DFT results

* bare Ru(0001) surface, reaction Ru(chd)(CO)3 → Ru(chd)(CO)2* + CO* (Ru(chd)(CO)3 = tricarbonyl(1,3-cyclohexadiene)ruthenium) at a full inhibitor layer of trimethoxy(propyl)silane (bound by Si(nPr)(OMe)3 → SiC6H15O3* + ½ H2; 1.9 per nm²), less one molecule per cell,, supercell area of 1.57 nm²: r2SCAN+rVV10 (remark: an unconfirmed saddle) shorter forming-or-breaking Ru-C distance at the TS 2.03 Å, larger reactive Ru-C separation at the transition state 2.62 Å
* bare Cu(111) surface, reaction Ru(tmm)(CO)3 → Ru(tmm)(CO)2* + CO* (Ru(tmm)(CO)3 = tricarbonyl(trimethylenemethane)ruthenium) at a full inhibitor layer of ethanol (bound by EtOH → C2H5O* + ½ H2; 4.7 per nm²), less one molecule per cell,, supercell area of 1.48 nm²: r2SCAN+rVV10 (remark: the inhibitors move aside, over an unknown barrier) d<sub>TS</sub>(Ru–C), reacting atoms 2.66 Å, d<sub>TS</sub>(C–Cu), reacting atoms 1.91 Å
* bare C54-TiSi2(001), reaction Ru(tmm)(CO)3 → Ru(tmm)(CO)2* + CO* (Ru(tmm)(CO)3 = tricarbonyl(trimethylenemethane)ruthenium) at a full inhibitor layer of 3-hexyne (bound by hexyne → C6H9* + H*; 2.6 per nm²), 1.57 nm² cell: r2SCAN+rVV10 (remark: an unconfirmed saddle; the slab has a lower form) d<sub>TS</sub>(Ru–C), reacting atoms 2.02 Å, d<sub>TS</sub>(C–Ti), reacting atoms 2.58 Å
* bare (100) face of TiN, reaction Ru(dmbd)(CO)3 → Ru(dmbd)(CO)2* + CO* (Ru(dmbd)(CO)3 = tricarbonyl(2,3-dimethylbutadiene)ruthenium) at a full inhibitor layer of trimethoxy(propyl)silane (bound by Si(nPr)(OMe)3 → SiC5H13O2* + CH3O*; 1.7 per nm²), supercell area of 1.78 nm²: r2SCAN+rVV10 (remark: an unconfirmed saddle) d<sub>TS</sub>(Ru–C), reacting atoms 3.23 Å, d<sub>TS</sub>(C–Ti), reacting atoms 2.91 Å
* bare W(110) surface, reaction Ru(tmm)(CO)3 → Ru(tmm)(CO)2* + CO* (Ru(tmm)(CO)3 = tricarbonyl(trimethylenemethane)ruthenium) at a full inhibitor layer of (dimethylamino)trimethylsilane (bound by SiMe3(NMe2) → SiC5H14N* + ½ H2; 2.0 per nm²), supercell area of 1.48 nm²: r2SCAN+rVV10 (remark: the inhibitors move aside, over an unknown barrier) d<sub>TS</sub>(Ru–C), reacting atoms 1.93 Å, d<sub>TS</sub>(Ru–W), reacting atoms 3.61 Å, d<sub>TS</sub>(C–W), reacting atoms 2.77 Å
* bare Mo(110) surface, reaction Ru(tmm)(CO)3 → Ru(tmm)(CO)2* + CO* (Ru(tmm)(CO)3 = tricarbonyl(trimethylenemethane)ruthenium) at a full inhibitor layer of trimethoxy(propyl)silane (bound by Si(nPr)(OMe)3 → SiC5H13O2* + CH2O* + ½ H2; 2.0 per nm²), less one molecule per cell,, supercell area of 1.54 nm²: r2SCAN+rVV10 (remark: the inhibitors move aside, over an unknown barrier) d<sub>TS</sub>(Ru–C), reacting atoms 2.67 Å, d<sub>TS</sub>(Ru–Mo), reacting atoms 2.72 Å, d<sub>TS</sub>(C–Mo), reacting atoms 2.56 Å